Computed values

Formula	Space group	System	Theory	Remark	Work function φ [eV]
Ag2Pd7(10-10) surface	P-31m	8.3 Å slab	r2SCAN	-	4.61
Au3Cu7(100) surface	C2/m	13.3 Å slab	r²SCAN+SOC	-	4.69
CaTaGe	P4/nmm	(101) surface, 10.8 Å film	PBEsol	-	2.58
Hf6In2N(0001) surface	P-3m1	5.1 Å slab	vdW-DF3-opt2	-	4.42
ZrV2	P63/mmc	(10-10) surface, 13.4 Å film	r2SCAN	-	3.59
Fe7Co	Fmmm	(110) surface, 4.0 Å film	r2SCAN	-	4.51
NaS2Zr(11-20) surface	R-3m	9.1 Å slab	r²SCAN+SOC	-	3.11
FeTi4Zn(110) surface	P4/mmm	6.2 Å slab	LDA	doubtful	3.65
TiPd4	I4/m	(001) surface, 7.7 Å film	r2SCAN	-	4.67
PtTe5(100) surface	Cmmm	6.2 Å slab	HSE06	-	5.01
AsAuTe(001) surface	C2/m	19.7 Å slab	mTASK	-	4.12
Mo2Ta5(001) surface	C2/m	21.5 Å slab	TASK	-	3.28